Relaxed structures from a DFT study of the reaction NiCp(NO)* → Ni(NO)* + (Cp)* on Al/Ni-terminated NiAl(110) precovered with 6.4 CH3 per nm²

They can include metastable forms and reference structures, such as a clean host or a free molecule. Learned potentials proposed many of the starting structures, and made any amorphous part.

A slab (Al32C6H18Ni32), relaxed in rev-vdW-DF2 with the first 32 atoms held:
88
Lattice="9.9787 0 0 -3.3262 9.408 0 0 0 25" pbc="T T F"
Ni 0 0 6
Al 2.495 0 6
Ni 4.989 0 6
Al 7.484 0 6
Al -0.832 2.352 6
Ni 1.663 2.352 6
Al 4.158 2.352 6
Ni 6.652 2.352 6
Ni -1.663 4.704 6
Al 0.832 4.704 6
Ni 3.326 4.704 6
Al 5.821 4.704 6
Al -2.495 7.056 6
Ni 0 7.056 6
Al 2.495 7.056 6
Ni 4.989 7.056 6
Al 0.832 1.176 8.037
Ni 3.326 1.176 8.037
Al 5.821 1.176 8.037
Ni 8.316 1.176 8.037
Ni 0 3.528 8.037
Al 2.495 3.528 8.037
Ni 4.989 3.528 8.037
Al 7.484 3.528 8.037
Al -0.832 5.88 8.037
Ni 1.663 5.88 8.037
Al 4.158 5.88 8.037
Ni 6.653 5.88 8.037
Ni -1.663 8.232 8.037
Al 0.832 8.232 8.037
Ni 3.326 8.232 8.037
Al 5.821 8.232 8.037
Ni 5.016 0.008 10.007
Al 4.161 2.344 9.98
Al 0.835 4.713 9.991
Ni -0.006 7.038 10.014
Al 2.501 7.059 10.033
Al 4.189 9.388 9.981
Ni 0.072 0.023 10.143
Al -0.82 2.345 10.124
Ni 1.672 2.325 10.1
Ni 6.696 2.361 10.122
Ni 3.357 4.703 10.055
Al 5.816 4.68 10.073
Ni 8.273 4.698 10.15
Ni 4.963 7.03 10.076
Al 7.48 7.04 10.062
Al -0.82 9.4 10.1
Ni 0.056 3.682 11.921
Ni 1.654 5.911 11.937
Ni 8.208 1.053 11.96
Al 5.79 1.156 12.015
Ni 3.373 1.261 11.97
Ni 4.894 3.424 11.952
Ni 6.544 5.861 12.006
Al 0.852 8.229 12.025
Ni 3.311 8.248 11.972
Al 5.84 8.232 12.022
Al 2.438 3.611 12.061
Al -0.818 5.937 12.148
Ni -1.651 8.158 12.059
Al 4.099 5.869 12.211
Al 0.846 1.224 12.333
Al 7.535 3.51 12.332
C 4.639 1.923 13.686
C 4.691 9.067 13.665
C 5.322 5.779 13.927
H 8.03 0.719 14
H 3.668 1.515 14.037
H 6.428 5.932 13.994
C -1.235 7.401 13.968
H 3.739 8.626 14.033
H 4.71 2.951 14.088
H 5.408 1.343 14.239
H -1.043 6.357 14.309
H 5.496 8.581 14.254
C 0.958 1.344 14.369
C 7.776 3.388 14.356
H -0.415 7.977 14.425
H 5.136 4.837 14.458
H 4.881 6.595 14.52
H -2.177 7.682 14.461
H 8.806 3.08 14.591
H 1.764 0.696 14.746
H 1.182 2.38 14.675
H 7.094 2.665 14.833
H 7.607 4.362 14.842
H 0.028 1.047 14.876
